Calculations on wurtzite InP (P63mc) with PET-OMat-S (machine-learned potential) yield a lowest zone-center optical phonon frequency (negative if imaginary) of 52.82 cm^-1.
With SCAN, we obtain for wurtzite CdSe (+2% [0001] uniaxial strain) (remark: doubtful: the differences between the cells may be largely numerical noise or rounding) a lowest zone-center optical phonon frequency (negative if imaginary) of 34.61 cm^-1.